DFT results

Task: estimate the r2SCAN+rVV10 result for a (211) slab of cubic ordered W0.125Mo0.875F6 (#229).
Answer: surface energy 0.01 J/m2

Q: What does DFT (r2SCAN) give for a (100) slab of tetragonal Sc3Ni2 (#127) (spin-paired calculation)?
A: The surface energy is 1.48 J/m2.

Q: What does DFT (r2SCAN) give for a (121) slab of orthorhombic Y3Pt4Si4 (#71)?
A: The surface energy is 1.26 J/m2.

Task: estimate the DFT (r2SCAN) result for the (101) surface of AlAsO4 (I-4) (remark: may be polar).
Answer: surface energy 1.26 J/m2

Q: What does DFT (r2SCAN) give for a (10-12) slab of hexagonal Hf4Al3 (#191)?
A: The surface energy is 2.04 J/m2.

Q: What does DFT (r2SCAN) give for a (031) slab of orthorhombic Fe2Rh5Ge (#55)?
A: The surface energy is 2.18 J/m2.

Q: What does DFT (r2SCAN) give for the (100) surface of Sc2GeTe4 (C2/m) (remark: may be polar)?
A: The surface energy is 0.38 J/m2.

Q: What does DFT (r2SCAN) give for a (11-21) slab of hexagonal SmRh3Si2 (#191)?
A: The surface energy is 1.77 J/m2.

Task: estimate the r2SCAN+rVV10 result for a (10-11) slab of trigonal strontium digermanide.
Answer: surface energy 0.83 J/m2

Q: What does r2SCAN+rVV10 give for a (013) slab of orthorhombic RbCuSe4 (#19)?
A: The surface energy is 0.34 J/m2.

Task: estimate the DFT (r2SCAN) result for the (100) surface of Sr2SnO4 (Cmce).
Answer: surface energy 1.06 J/m2

Task: estimate the DFT (PBEsol) result for a (010) slab of orthorhombic TiW2Re (#71).
Answer: surface energy 3.33 J/m2

Task: estimate the r2SCAN+rVV10 result for a (100) slab of orthorhombic Ba2ZrO3 (#71).
Answer: surface energy 0.84 J/m2

Q: What does DFT (r2SCAN) give for a (010) slab of monoclinic Bi2Si2O7 (#14)?
A: The surface energy is 0.62 J/m2.

Q: What does DFT (r2SCAN) give for a (101) slab of tetragonal Na5TbMo4O16 (#88)?
A: The surface energy is 0.52 J/m2.

Task: estimate the DFT (r2SCAN) result for a (110) slab of cubic FeCo7 (#225).
Answer: surface energy 2.76 J/m2

Q: What does DFT (r2SCAN) give for the (112) surface of forsterite (Mg2SiO4) (Pnma)?
A: The surface energy is 1.53 J/m2.

Task: estimate the DFT (r2SCAN) result for a (103) slab of tetragonal RbAuSn3 (#107).
Answer: surface energy 0.41 J/m2

Task: estimate the DFT (r2SCAN) result for the (101) surface of Ca2Rh3Ga5 (Ibam).
Answer: surface energy 1.08 J/m2

Task: estimate the DFT (r2SCAN) result for a (011) slab of orthorhombic Hf7Sn8SiO32 (#69).
Answer: surface energy 1.39 J/m2

Q: What does DFT (PBEsol) give for a (110) slab of tetragonal Nb3Cu2 (#139)?
A: The surface energy is 2.16 J/m2.

Q: What does r2SCAN+U give for a (2-1-12) slab of trigonal LaCrTeO6 (#163)?
A: The surface energy is 1.25 J/m2.

Task: estimate the DFT (r2SCAN) result for a (110) slab of fcc lead.
Answer: surface energy 0.34 J/m2
Measurements on Pb (fcc, Fm-3m) find a mean surface energy of 0.56 J/m².

Task: estimate the DFT (r2SCAN) result for a (100) slab of tetragonal ScGeO (#129).
Answer: surface energy 0.91 J/m2

Q: What does r2SCAN+rVV10 give for a (310) slab of tetragonal La4InSb2 (#122)?
A: The surface energy is 1.00 J/m2.

Task: estimate the DFT (r2SCAN) result for the (310) surface of Ta5GeSi2 (I4/mcm).
Answer: surface energy 2.63 J/m2

Task: estimate the r2SCAN+rVV10 result for a (211) slab of tetragonal La4Pb2Bi (#122).
Answer: surface energy 0.99 J/m2

Task: estimate the DFT (r2SCAN) result for a (01-11) slab of trigonal MgNiSb2 (#164) (spin-paired calculation).
Answer: surface energy 0.58 J/m2

Q: What does r2SCAN+U give for the (11-22) surface of LaMnSbO6 (P312)?
A: The surface energy is 1.22 J/m2.

Q: What does r2SCAN+rVV10 give for a (110) slab of orthorhombic RbBiZnTe3 (#63)?
A: The surface energy is 0.40 J/m2.

Q: What does DFT (r2SCAN) give for a (10-1) slab of hatchite (TlAgPbAs2S5)?
A: The surface energy is 0.22 J/m2.

Q: What does r2SCAN+U give for a (010) slab of monoclinic calcium tungstate (#13)?
A: The surface energy is 0.42 J/m2.